Simulation summary

Calculations on a (0 1 0)-oriented AuBa surface (Cmcm, #63) with r2SCAN yield an E_vac − EF of 2.12 eV.